First-principles data

MoO<sub>2</sub>I(ads) on Mo(111)
functional: detailed balance with unit sticking on optB88-vdW//rev-vdW-DF2
remark: the same calculation in rev-vdW-DF2 missed its lab check on binding energies; a pose with a barely broken bond is lower; some starts fell apart, so it may be short-lived
log10 k<sub>des</sub>(200 °C) in s⁻¹: -54.4
log10 k<sub>des</sub>(300 °C) in s⁻¹: -41.6
log10 k<sub>des</sub>(400 °C) in s⁻¹: -32.6

bare buckled-dimer Si(100)-p(2×2) + F (16.9 nm⁻²), recoil ejection of F from the surface, kick along the outward normal to the F atom, which has 1 F-Si bond to the surface and is outermost, 1.18 nm² cell at 0 K, one trajectory after a recoil of 4.419 eV, the departing fragment being the kicked atoms with any ligands that hung on them, less any that have broken away
functional: r2SCAN molecular dynamics
remark: may be off, as the trajectory didn't conserve energy well
spin moment integrated in the departing fragment's atomic spheres at 241.64 fs: 0.07 μ_B
spin moment integrated in the departing fragment's atomic spheres at 287.51 fs: 0.10 μ_B

AlN [F-43m, no. 216], Zn_Al at the ISF on the (111) plane, charge state -1
functional: PBEsol on rescaled r2SCAN geometries (VASP)
remark: not checked against measurements; uncertain by about 0.02 eV from the potential step across the fault
dopant segregation energy at the site closest to the fault plane, taken from the side of the polar fault with the lower dopant energy, negative values meaning segregation is favored: 0.379 eV
minimum segregation energy over sites near the planar fault, for the side of the polar fault on which the defect has the lower energy, negative if bound to the fault: -0.003 eV

bixbyite In<sub>2</sub>O<sub>3</sub>, molybdenum incorporated on the indium sublattice complexed with interstitial fluorine, charge +1, spin 1/2, on the In site with 6 O at a mean 2.19 Å, about C1 symmetry, nucleus: In with 6 O at 2.16 to 2.25 Å, 3.42 Å from the atom with the most spin
functional: DFT-HSE06
remark: the isotropic part lacks core polarization
indium-115 isotropic HFC constant: 143 MHz
anisotropic ¹¹⁵In hyperfine interaction constant b (A∥ = a + 2b): 2.24 MHz

Si<sub>3</sub>Ge:Bi (P-4m2, [Bi] = 1.9×10²⁰ cm⁻³, 0.521% of Si sites), ordered-alloy crystal, periodically repeated neutral dopant, C2v site next to 2 Si and 2 Ge, fixed undoped r2SCAN cell, no spin–orbit coupling
functional: LAK on r2SCAN geometries
remark: not checked against measurements; another form is close in energy, and other methods may prefer it
Fermi energy referenced to the CBM (RBA, dopant-free host, same electron density): 0.202 eV
rigid-band density of states at the Fermi level of the undoped host at the same electron concentration: 2.4e+21 per eV per cm³

reaction of aqueous HF with Si(SiH<sub>3</sub>)<sub>3</sub>-H (a cluster model of silicon) that breaks the Si-H bond, microsolvated with 1 extra H2O, 1 mol·L⁻¹ etchant, adduct-free direct route
functional: LC-ωPBE-D3(BJ)/SMD//B3LYP-D4
remark: this method missed its lab check
maximum Gibbs energy rise from the reactants or any minimum to a later transition state at 25 °C: 162.8 kJ mol⁻¹
decadic logarithm of the Eyring–Polanyi rate per bond in s⁻¹ at 25 °C with etchant at 1 mol dm⁻³: -15.7

heterostructure of Al<sub>2</sub>O<sub>3</sub> on 4H-SiC with (0001) substrate orientation, Al atom (bonded to 3 O at 1.77 to 2.17 Å and 1 C at 1.91 Å; 2.1 Å from the defect's centre; 0.9 Å into the amorphous Al2O3 from the interface at the C face (000-1) of 4H-SiC) at an O vacancy (charge +2; 1.8 Å into the amorphous Al2O3 from the interface at the C face (000-1) of 4H-SiC) in a stack
functional: HSE06 ΔSCF
remark: atoms' shifts narrowly missed their lab check; one small model of the interface; includes a wider rearrangement of the stack; atoms move off their sites; the frozen core made Al's shifts 12% off in test molecules
Al 2p core-level shift with respect to the mean binding energy in the interior of a-Al<sub>2</sub>O<sub>3</sub> without the defect: 0.71 eV

clean AlAs(110), reaction SbH3(g) → SbH2* + H* (dissociative adsorption; SbH2 goes to the Al atom and H to the As atom) at two bonded surface atoms (bare Al and bare As), 1.36 nm² cell
functional: r2SCAN+rVV10
surface-normal dipole of the simulation cell at the TS minus that of the surface before reaction (positive outwards): 0.01 e Å
dipole change Δp along the outward normal, adsorbed products vs. surface before the step: -0.08 e Å

V_O with NH added, near the amorphous SiO<sub>2</sub>/amorphous InGaZnO<sub>4</sub> interface, distance from interface 1 into the amorphous SiO<sub>2</sub>: 1.6 Å
functional: HISS
remark: one site in one model; a metastable level in HSE06; the passivant doesn't stay bonded at the defect; the same calculation in HSE06 missed its lab check
E(+2/+1) − E<sub>V</sub>, with E<sub>V</sub> of amorphous InGaZnO<sub>4</sub>: 0.87 eV
E(+1/0) − E<sub>V</sub>, with E<sub>V</sub> of amorphous InGaZnO<sub>4</sub>: 0.21 eV

H<sub>3</sub>PO<sub>4</sub>-promoted aqueous-phase hydrolysis of the Si-O linkage in the Si(OSiH<sub>3</sub>)<sub>2</sub>(OH)-OH cluster representing SiO<sub>2</sub>, 3 added explicit waters, c(etchant) = 1 mol/L, associative path instead of the lowest path located
functional: ωB97M-V/C-PCM//B3LYP-D4
remark: this method missed its lab check
maximum Gibbs energy rise from the reactants or any minimum to a later transition state at 25 °C: 87.6 kJ mol⁻¹

non-crystalline Ga-Zn oxide of metal composition Ga:Zn = 1:5, Zn atom (bonded to 5 O; 3.84 Å from the defect) at an O vacancy (charge +2; the missing O was bonded to 1 Ga and 3 Zn; nearest metals Zn at 1.8 Å, Zn at 2.1 Å, Zn at 2.3 Å, Ga at 2.5 Å and Zn at 3.2 Å)
functional: DFT-r2SCAN
remark: not checked against measurements; a learned potential made the glass; without the cell's charged background, about 0.2 eV higher per unit of positive charge; with the core hole its sign may differ
Zn 1s binding energy shift in the initial-state approximation, relative to the Zn mean in the pristine film: -0.09 eV
ΔE<sub>B</sub>(Zn 1s, initial state) with respect to the same site in the defect-free cell: 0.17 eV

uncovered, distorted (100) face of TaN in its cubic phase, surface Ta atom (bonded to 5 N, and to O of the adsorbate; 0.6 Å below the adsorbate-free surface's top heavy atom; one of 4 alike) beside intact adsorbed dicobalt hexacarbonyl tert-butylacetylene, coverage 0.65 × 10¹⁴ cm⁻²
functional: r2SCAN ΔSCF on r2SCAN+rVV10 geometries
remark: its lab check passed, but had no case like this; the thin slab distorts; the surface is metastable, as it has a lower form; a lower magnetic state wasn't used; partly dissociated, with a bond stretched by over 18%; the slab is probably too thin, so it may be 0.4 eV off
XPS chemical shift of Ta 4f7/2 from the substrate component: 0.05 eV
initial-state contribution to the substrate-referenced tantalum 4f7/2 binding-energy shift: -0.02 eV
core-hole screening contribution to the Ta 4f7/2 BE shift relative to the substrate signal: 0.07 eV

Ta<sub>2</sub>C [P-3m1, no. 164], vanadium diffusion via vacancies, Ta sublattice, paired with V_Ta, rich limits at the elemental references or the onset of spontaneous vacancy formation, other compounds not considered
functional: PBEsol on r2SCAN geometries
remark: the same calculation in r2SCAN missed its lab check; diffusion in real samples may be far faster
activation energy of diffusion with equilibrium vacancies, Ta-rich: 8.84 eV
activation energy of diffusion with equilibrium vacancies, C-rich: 7.84 eV

zircon-type ZrSiO<sub>4</sub>, nitrogen incorporated on the oxygen sublattice complexed with phosphorus incorporated on the silicon sublattice, charge -1, spin 1/2, about C1 symmetry, nucleus: Zr with 8 O at 2.20 to 2.32 Å, with the most spin
functional: r2SCAN on HSE06 geometries
remark: hardly checked against measurements for such a metal; this charge is never the stable one; the orbital term is left out, and may be large; the isotropic part lacks core polarization; in a test radical the isotropic part was over 25% off the all-electron value
b(⁹¹Zr) (axial hf coupling, A∥ = a + 2b): 21.0 MHz

GaP, iridium incorporated on the gallium sublattice, charge +2, atom: P with 1 Ir at 2.27 Å and 3 Ga at 2.43 Å, 2.3 Å from the defect
functional: r2SCAN ΔSCF
remark: such values missed their lab check, which had only other elements; one k-point can split like atoms by about 0.3 eV; less sure, as charge may have moved towards the hole
P 2p core-level shift relative to the perfect crystal: 1.05 eV
final-state term of the P 2p CLS (referenced to the defect-free bulk): -0.25 eV

reaction Al(C2H5)2(EtCp)* → Al(C2H5)2* + (EtCp)* on Al/Ru-terminated RuAl(110)
functional: optB88-vdW//rev-vdW-DF2
remark: this method puts whole depositions too far uphill; an adsorbate's ring lies on the surface, and has nearly left its metal
reaction energy relative to isolated adsorbed species, without coadsorbate interactions: -0.29 eV